{"compound": "rhombohedral NbMoCo4", "space_group": "R-3m", "system": "Va_{Mo}^0, 36-atom cell, from the pure elements", "method": "GGA-PBEsol", "formation energy [eV]": 2.62}
{"compound": "hexagonal BaZn(10-10)", "space_group": "P6_3/mmc", "system": "12.0 Å film", "method": "AM05", "N(E) within ~0.2 eV of EF [states/eV per atom]": 0.689}
{"compound": "As4Te3S3", "space_group": "Cm", "method": "PET-OMat-S+D3(BJ) (machine-learned potential)", "volume per atom [A^3/atom]": 24.0}
{"compound": "CsF2", "system": "(001) film, about 11 Å thick, with Cl for the outermost F", "method": "r²SCAN", "remark": "doubtful: the average over energy may be far from the value at the Fermi level itself, and can even change the other way", "N(E) within ~0.2 eV of EF [states/eV per atom]": 1.707}
{"compound": "InAl5As6", "space_group": "C2", "system": "neutral In vacancy, 48-atom cell, from the pure elements", "method": "r2SCAN+D3(BJ)", "remark": "doubtful: it includes the strain energy of another functional's geometry", "formation energy [eV]": 4.20}
{"compound": "BaMnWO6", "space_group": "P312", "system": "(11-20) surface, 10.2 Å film", "method": "r²SCAN", "maximum site-projected spin moment [Bohr magnetons]": 2.630}
{"compound": "monoclinic AlBiS2", "space_group": "C2/m", "method": "r²SCAN", "remark": "doubtful", "N(E) within ~0.4 eV of EF [states/eV per atom]": 0.127}
{"compound": "tetragonal Sr4ZnIn", "space_group": "P4/mmm", "system": "Va_{Sr}^0 (4-fold site), 24-atom cell, from the pure elements", "method": "PET-OMAD-S (machine-learned potential)", "remark": "doubtful: a label or description may not fit the structure that was computed", "formation energy [eV]": 1.25}
{"compound": "Au5Ag2Cu", "space_group": "I4/mmm", "system": "(100) surface, 8.0 Å film", "method": "GGA-PBEsol", "theoretical electronic band gap [eV]": 0.00}
{"compound": "triclinic NaInSb", "space_group": "P1", "system": "As_{Sb} (8-fold site), 1 in 12", "method": "PBE0", "remark": "doubtful", "theoretical widest gap in the density of states around EF [eV]": 0.825, "theoretical E_gap (HOMO-LUMO) [eV]": 0.825}
{"compound": "SrCaS4", "space_group": "P4/nbm", "method": "vdW-DF-cx", "volume per atom [A^3/atom]": 22.0}
{"compound": "tetragonal CsTl2NbTe4(001)", "space_group": "I-42m", "system": "9.0 Å film", "method": "GGA-PBEsol", "surface energy per unit area [J/m^2]": 0.10}
{"compound": "tetragonal CaY2O2(100)", "space_group": "I4/mmm", "system": "7.8 Å film", "method": "GGA-PBEsol", "workfunction [eV]": 2.76}
{"compound": "monoclinic In7As3Sb4", "space_group": "C2/m", "system": "Hg_{In} (next to 1 As and 5 Sb), 1 in 21", "method": "HSE", "substitution energy [eV]": 0.41}
{"compound": "alpha-P3N5", "space_group": "C2/c", "system": "Sn substituting for P (site 1 of 2), 1 in 12", "method": "GGA-PBEsol", "remark": "doubtful: the moment doesn't fit the electron count, so bands are partly filled on this k-mesh", "theoretical widest gap in the density of states around EF [eV]": 3.367, "theoretical E_gap (HOMO-LUMO) [eV]": 0.000, "experiment": "P3N5 (amorphous): optical gap = 5.1 eV (film, approximate value)"}
{"compound": "Zr3Cr2N5", "space_group": "C2/m", "method": "r²SCAN", "net spin moment [μ_B/atom]": 0.47}
{"compound": "CsRbInBr5", "space_group": "Pmmm", "method": "B3LYP", "frequency of the highest optical mode at Γ in the computed cell [cm⁻¹]": 183.2}
{"compound": "trigonal Ca2Ni3CuSi2(11-20)", "space_group": "P3m1", "system": "7.9 Å film", "method": "GGA-PBEsol", "remark": "doubtful", "N(E) within ~0.2 eV of EF [states/eV per atom]": 0.692}
{"compound": "monoclinic Sc4TiO4Se4(110)", "space_group": "C2/m", "system": "10.1 Å film", "method": "AM05", "electron affinity (EA) [eV]": 4.88}
{"compound": "LaRhGa", "space_group": "P4/nmm", "system": "(100) surface, 10.7 Å film", "method": "r2SCAN+D3(BJ)+SOC", "surface energy per unit area [J/m^2]": 1.29}
{"compound": "trigonal In2AlN3(11-20)", "space_group": "P-3m1", "system": "9.4 Å film", "method": "r2SCAN+D3(BJ)-ATM", "workfunction [eV]": 4.65}
{"compound": "rhombohedral Ge3Si", "space_group": "R-3", "method": "r²SCAN", "N(E) within ~0.4 eV of EF [states/eV per atom]": 0.168}
{"compound": "hexagonal BaSrRh6Zn4", "space_group": "P6/mmm", "method": "r²SCAN", "C33 [GPa]": 222.8, "C44 [GPa]": 56.66, "enthalpy of mixing ΔH_mix from the P6/mmm end members SrRh3Zn2 and BaRh3Zn2 [meV atom⁻¹]": 3.863, "isotropic Poisson ratio (VRH)": 0.319, "longitudinal sound velocity vl (polycrystalline) [km s⁻¹]": 4.694, "shear sound speed (polycrystalline) [km s⁻¹]": 2.420}
{"compound": "HgGaTeI", "system": "Cd_{Ga} in a sheet, 1 in 9", "method": "HISS", "remark": "doubtful", "electron affinity (EA) [eV]": 5.25}